DFT results

compound	space group	case	method	result
FeCo3 (001) surface	C2/c	slab thickness = 4.0 Å	AM05	magnetic moment 1.86 μB/atom
NaC	Immm	-	r2SCAN	largest normal-mode wavenumber at the simulation cell's Brillouin-zone center 1908 cm^-1